Simulation summary

Q: What does r2SCAN+rVV10 give for the reaction Si-H + HBr → Si-Br + H2 of one molecule with one Si-H bond in hydrogenated amorphous silicon (a-Si:H) containing 10% hydrogen (H₁₂Si₁₀₈ supercell) (at one 1.49 Å bond picked for a low transition state, with the attacked Si bonded to H at 1.49, Si at 2.37, Si at 2.42 and Si at 2.48 Å, and the leaving H to 1 Si, with the molecule beside it, before it reacts) (remark: a learned potential made the glass)?
A: The distance from the attacked Si to the leaving H is 1.48 Å, the distance from the attacked Si to the molecule's Br is 3.86 Å, the distance from the molecule's Br to the transferred H is 1.49 Å and the distance from the leaving H to the transferred H is 2.39 Å.